DFT results

Formula, Space group, System, Functional, Remark, Result
BeAg2TiSe4, I-4, under 2 GPa, HSE06, -, average volume per atom 22.7 A^3/atom
SrCaPtCu, F-43m, -, HSE06, -, N(E) within ~0.2 eV of EF 0.423 states/eV per atom; avg. Fermi velocity vF 6.938 10⁵ m/s
Hf3Cu, P4/mmm, -, PBEsol, -, ρ(300 K) 40.5 micro-ohm cm
MgAuZn2Se4, I-42m, -, PET-OMAD-S (machine-learned potential), doubtful: the cell is unstable against strain in DFT, elastic tensor component C44 23.47 GPa; Voigt-Reuss-Hill Poisson ratio ν_VRH 0.384; polycrystalline longitudinal sound velocity 3.680 km s⁻¹; isotropic aggregate VS 1.597 km s⁻¹; Debye temperature from elastic wave velocities 186.8 K
HfRu2In, P4/mmm, -, LDA, -, E_f -0.43 eV atom⁻¹
Sr2MnO3, Immm, uniaxial strain ∥ [010]: -1%, LDA, -, magnetic moment per atom 0.56 Bohr magnetons per atom
TaCuAl, I4mm, -, PBEsol, -, "N(E) within ~0.2 eV of EF 0.417 states/eV per atom; avg. Fermi velocity vF 5.074 10⁵ m/s; ħω_p (directional average) 4.747 eV; free-carrier plasma energy in the ab plane 5.444 eV; ħω_p,c 2.888 eV; bulk resistivity × MFP, directional mean 12.58 10⁻¹⁶ Ω m²"
Ga3AlP2Sb2, P3m1, -, HSE06, without LO-TO splitting, highest Γ-point phonon frequency 434 cm⁻¹